First-principles data

We ran HSEsol on a neutral Te vacancy in Sn2S3Te (R-3m) (24-atom cell) and found that its computed maximum gap around the Fermi energy is 0.662 eV and its computed E_gap (HOMO-LUMO) is 0.662 eV.